Simulation summary

At the RPBE//rev-vdW-DF2 level, the reaction AlHCl2* → AlHCl* + Cl* on W(110) (remark: this method puts whole depositions too far uphill) shows an energy change of the surface reaction, each species adsorbed on its own of -0.36 eV. According to LAK ΔSCF on r²SCAN geometries, a Zn atom (with a share of the trapped electrons; neighbours O at 1.88 Å; H at 1.64 Å; nearest metal In at 2.58 Å; 1.64 Å from the defect) at an O vacancy holding one H (charge -1; as H on metal; the missing O was bonded to 1 Ga and 2 Zn; nearest metals Zn at 1.8 Å, Zn at 2.5 Å, Ga at 2.7 Å, Zn at 3.4 Å and Ga at 3.8 Å) in amorphous InGaZnO4 with a low mass density of 5.53 g cm⁻³ (remark: not checked against measurements; a learned potential made the glass; metals trap two of the electrons, and in HSE06 such forms are almost never as stable as charge +1; without the cell's charged background, about 0.2 eV higher per unit of positive charge) has a Zn 2p core-level binding energy shift relative to the Zn average in the defect-free film of 0.48 eV.